First-principles data

We ran DFT (PBEsol) on a 4-atom nickel nucleus on the clean distorted cubic TaN(100) surface (most stable 3D or vertical isomer) (remark: the heaped form may be barely stable, or a saddle; a soft, vacancy-free slab, unlike the real crystal) and found that its shortest Ni-Ni distance within the cluster is 2.25 Å, its shortest distance to a surface N atom is 1.91 Å, its net Bader charge on the cluster is -0.32 e, its net Hirshfeld spin moment on the cluster is 0.0 μB and its adhesion energy against the free cluster frozen in this shape (positive if bound) is 8.22 eV.

When heavily doped β-Ga$_2$O$_3$ (C2/m) in which In occupies 1.67% of the Ga positions (N_In = 6.3×10²⁰ cm⁻³) (neutral impurity under periodic boundary conditions, site surrounded by 6 O, cell held at the undoped r2SCAN lattice, without spin-orbit coupling) is calculated with LAK on r²SCAN geometries (remark: not checked against measurements), the number of free carriers per dopant in the host's bands is 0.00.

We ran r²SCAN+rVV10//rev-vdW-DF2 on Hf(NH$_3$)(ads) → Hf(NH$_2$)(ads) + H(ads) on HfN(100) with mixed Hf/N termination (remark: the same calculation in rev-vdW-DF2 missed its lab check; the program warned about an electronic state; the barrier may be too low, as DFT didn't follow the whole path) and found that its activation barrier from the adsorbed reactant is 0.34 eV.

We ran r²SCAN+rVV10 on the band of the Si-O stretch of OH bonded to Si (mixed with the motion of the slab's own bonds; bend of OH bonded to Si; one mode per cell) at the reacting site after the step O-H* + SiHCl3 → O-SiHCl2* + HCl on amorphous SiO$_2$ surface model (OH coverage = 4.1 nm⁻²) (lateral cell size 1.5 nm²) (remark: one small patch, and a learned potential made the glass; the product may have lower forms; less sure, as it couples to atoms that were held) and found that its share of the named motion in the band is 43 %.